Calculated properties

Crystal, Space group, System, Functional, Long-wave refractive index by independent particles, Long-wave birefringence by independent particles
Ba5Nb2O10, C2, "gap: HSE06, wavelength: 589, thickness: 500", "r2SCAN with independent particles and HSE06's gap, at long wavelengths", 2.06, 0.008
Sr₂ZnO₂Cl₂, I4/mmm, "gap: HSE06, wavelength: 589, thickness: 500", "r2SCAN with independent particles and HSE06's gap, at long wavelengths", 1.85, 0.015
vacancy-ordered double perovskite Cs2SnBr6, Fm-3m, "gap: HSE06, wavelength: 589, thickness: 500", "r2SCAN+rVV10 with independent particles and HSE06's gap, at long wavelengths", 1.89, 0.000
Ba₂MnFeO₆, Amm2, "gap: HSE06, wavelength: 589, thickness: 500", "r2SCAN+U with independent particles and HSE06's gap, at long wavelengths", 2.53, 0.243